DFT results

Q: What does DFT-r2SCAN give for orthorhombic Mn5Pt intermetallic [Pmmm, No. 47] (at the lattice parameters of Mn5Co)?
A: The average nearest-neighbour interatomic distance is 2.241 Å and the average nearest-neighbor distance at the 14-coordinate Pt site is 2.562 Å.

Task: estimate the DFT-r2SCAN result for In4NPSb2 [R3m] (+3% biaxial strain in the (0001) plane, other dimensions held).
Answer: average nearest-neighbour interatomic distance 2.542 Å, minimum first-shell distance around N 2.164 Å and longest N bond length in the first coordination shell 2.164 Å

Q: What does r²SCAN+rVV10 give for monoclinic Mn2GeCl6 [C2/m, No. 12] (at the lattice parameters of Mn2GeBr6)?
A: The average nearest-neighbour interatomic distance is 2.579 Å and the average nearest-neighbor distance at the 3-coordinate Cl site is 2.623 Å.

Q: What does rev-vdW-DF2 give for hexagonal Ti2Se3Te [P-6m2, No. 187] (at the lattice parameters of Mo2Se3Te)?
A: The average nearest-neighbour interatomic distance is 2.598 Å and the average nearest-neighbor distance at the 6-coordinate Ti site is 2.600 Å.

Q: What does DFT-r2SCAN give for Sn2GeS3 [C2/c] (on the lattice of Sn2GeSe3)?
A: The average nearest-neighbour interatomic distance is 2.625 Å and the average nearest-neighbor distance at the 6-coordinate S site is 2.958 Å.

Q: What does DFT-r2SCAN give for orthorhombic copper mercury aluminum telluride CuHg2AlTe4 [Pmn21, No. 31] (-3% [100] uniaxial strain, lateral dimensions fixed)?
A: The average nearest-neighbour interatomic distance is 2.630 Å, the minimum first-shell distance around Al is 2.615 Å and the longest Al bond length in the first coordination shell is 2.622 Å.

Q: What does DFT-r2SCAN give for monoclinic barium strontium bismuth oxide BaSrBi4O12 [C2/m, No. 12] (+1.6% equibiaxial strain in (001), other strain components zero)?
A: The average nearest-neighbour interatomic distance is 2.186 Å, the minimum first-shell distance around Bi is 2.119 Å and the longest Bi bond length in the first coordination shell is 2.154 Å.

Task: estimate the DFT-r2SCAN result for hexagonal molybdenum aluminum nitride Mo2AlN [P63/mmc, No. 194] (at the lattice parameters of Mo2CrN).
Answer: average nearest-neighbour interatomic distance 2.317 Å and average nearest-neighbor distance at the 12-coordinate Al site 2.818 Å